Computed values

- polar orthorhombic (Pca21) HfO2 with Y on 12.5% of the cation sites and compensating vacancies on 3.12% of the O sites, clamped to the polar phase's (111) plane at -2% biaxial strain, in its own lowest orientation, one quasi-random Hf28Y4O62 cell: r²SCAN+rVV10 effective CN of Y 6.8, average bond length of Y 2.276 angstrom, effective CN of Hf 6.6, average bond length of Hf 2.116 angstrom, effective CN of O 3.4, average bond length of O 2.128 angstrom
- antipolar orthorhombic (Pbca) ZrO2 doped with 12.5 cat.% Y, charge-compensated by oxygen vacancies on 3.12% of the O sites, 0% biaxial strain relative to the polar phase's (001) plane, lowest-energy orientation for this phase, one Zr28Y4O62 SQS cell: r²SCAN+rVV10 effective CN of Y 6.7, average bond length of Y 2.284 angstrom, effective CN of Zr 6.6, average bond length of Zr 2.140 angstrom, effective CN of O 3.4, average bond length of O 2.151 angstrom
- Y,Nb co-doped antipolar orthorhombic Pbca HfO2 with 6.25% Y and 6.25% Nb on the cation sites, +2% biaxial strain relative to the polar phase's (001) plane, lowest-energy orientation for this phase, one Hf28Y2Nb2O64 SQS cell: r²SCAN+rVV10 effective CN of Y 6.8, average bond length of Y 2.278 angstrom, effective CN of Hf 6.8, average bond length of Hf 2.148 angstrom, effective CN of Nb 6.6, average bond length of Nb 2.063 angstrom
- polar orthorhombic (Pca21) HfO2 with Y on 12.5% of the cation sites and Mo on 6.25% of the cation sites, zero external stress, random alloy modelled by one Hf26Y4Mo2O64 SQS: r²SCAN+rVV10 effective CN of Y 6.7, average bond length of Y 2.261 angstrom, effective CN of Hf 6.6, average bond length of Hf 2.128 angstrom, effective CN of Mo 5.2, average bond length of Mo 1.907 angstrom
- monoclinic (P21/c) HfO2 with Y on 6.25% of the cation sites and W on 3.12% of the cation sites, stress-free, one quasi-random Hf29Y2WO64 cell: r²SCAN+rVV10 effective CN of Y 6.7, average bond length of Y 2.246 angstrom, effective CN of Hf 6.7, average bond length of Hf 2.126 angstrom, effective CN of W 6.2, average bond length of W 1.966 angstrom